Compound	Case	Functional	Remark	Potential step at an applied field of 2 V/nm [mV]
CuInP2S6-type monolayer of CuGaP2Se6 in its polar form	the polar form is taken with its dipole pointing up, in an applied vertical field D/ε0, positive upward, atoms held fixed, steps are vacuum above minus below, without the applied field's own drop	DFT-LDA	not checked against measurements	1430.7